Task: estimate the r2SCAN result for hafnium-site bismuth in HfTi3C3N (R3m) (1 in 4).
Answer: density of states within about 0.4 eV of the Fermi level 0.162 states/eV per atom

Q: What does PBEsol give for a (100) thin film of chromium diphosphide (CrP2) (about 7 Å thick, with W for the outermost Cr)?
A: The work function is 4.62 eV.